Formula	Space group	Case	Method	Remark	Result
InGaSSe	R3m	2D sheet, 1-layer slab	HSE06	doubtful	CBM depth below vacuum 3.56 eV
HgZn2SeTe2	P3m1	(11-20)-oriented surface, 4.3 Å thin film	PBE	-	theoretical Eg 2.33 eV
tantalum carbide	P63mc	-	PBE	-	DOS within ~0.4 eV of EF 0.422 states/eV per atom
Zn2SSe	R3m	neutral S vacancy, 28-atom cell	PBE+D4	-	theoretical largest eigenvalue gap in the neighborhood of the Fermi level 1.736 eV; theoretical gap between the highest occupied and lowest unoccupied levels 1.736 eV
AlIn2Ga3N6 (aluminum indium gallium nitride)	C2/m	-	GFN1-xTB (tight binding)	doubtful: the cell is unstable against strain in DFT	bulk modulus K 118 GPa
Pb3Si5	R3m	(11-20) surface, 6.4 Å film	LDA	-	work function 4.50 eV
Al5P3As2	Imm2	-	PET-MAD-S 1.6 (machine-learned potential)	-	volume 21.4 A^3/atom
AlBAsSb	R3m	(11-20)-oriented surface, 7.8 Å thin film	r²SCAN+D3(BJ)	-	ionization potential 4.87 eV
intermetallic Zr2PtNiSn2	R3m	-	PBE	-	theoretical lowest direct bandgap 1.046 eV
TiAl	C2/m	(010) surface, 7.3 Å film	r2SCAN	-	work function 3.45 eV
chromia	R-3c	neutral Cr self-interstitial, cell size N_atoms = 40	PW91	-	net spin magnetisation per cell 0.025 μB; largest local spin magnetic moment μ_spin 2.613 μB
NbMoSe3Te	P3m1	neutral Nb self-interstitial, cell size N_atoms = 24	LAK	doubtful: the average over energy may be far from the value at the Fermi level itself, and can even change the other way	DOS within ~0.4 eV of EF 0.492 states/eV per atom
Ga3AsSb2	Cm	Zn replacing Ga (next to 2 As and 2 Sb), 1 of 15 replaced	PBEsol+D3	-	theoretical gap between the highest occupied and lowest unoccupied levels 0.000 eV
YSbO4	P2/c	-	PW91	-	hole effective mass (harmonic mean over directions) 2.659 mₑ
BeTe	F-43m	(110) surface, 9.9 Å film	PET-OMAD-S (machine-learned potential)	-	γ_surf 0.51 J m⁻²
intermetallic Li2PdIn	F-43m	(1 1 0)-oriented surface, 6.7 Å thin film	PBEsol	-	γ_surf 0.99 J m⁻²
AuNiSn	I4/mmm	(001) surface, 6.3 Å film	r2SCAN	-	DOS within ~0.2 eV of EF 0.716 states/eV per atom
w-boron nitride	-	C replacing N, 1 of 18 replaced	PBE	-	a 2.560 Å; length of lattice vector c 4.240 Å; ⟨d⟩ from the doped site to its 4 NNs 1.585 Å; per-atom volume change ΔV/V0 0.802 %
In5Al2P7 (indium aluminum phosphide)	R3m	neutral O interstitial defect, cell size N_atoms = 42	PBE	-	theoretical largest eigenvalue gap in the neighborhood of the Fermi level 1.136 eV; theoretical gap between the highest occupied and lowest unoccupied levels 1.136 eV
intermetallic FeCo5	P2/m	(0 0 1)-oriented surface, 18.1 Å thin film	PBEsol	-	γ_surf 2.51 J m⁻²
MoSSe	Cm	sheet, 2 layers	PBE+D3(BJ)	doubtful	ionization potential 5.17 eV
Si3C	R3m	B replacing C, x_B = 25%	PBEsol	-	a 3.369 Å; length of lattice vector c 17.91 Å; ⟨d⟩ from the doped site to its 4 NNs 2.003 Å; per-atom volume change ΔV/V0 3.860 %
defect chalcopyrite mercury indium selenide	-	Au replacing Hg, 1 of 5 replaced	PET-MAD-S 1.6 (machine-learned potential)	-	substitution energy E_sub 1.27 eV
Ge5SiN8	I-4	-	LDA	-	bulk modulus K 217 GPa